Computed values

Calculations on HfZr2TiSi4 in Pm (+2% biaxial strain in the (001) plane) with PBE yield an average DOS within approximately ±0.2 eV of the Fermi level of 0.285 states/eV per atom, an energy relative to the unstrained structure of 10.65 meV/atom and an average of the two in-plane principal stresses (tension taken as positive) of 5.018 GPa. With PBEsol, we obtain for PbReS<sub>2</sub>Se<sub>2</sub> in P3m1 an average DOS within approximately ±0.2 eV of the Fermi level of 0.768 states/eV per atom.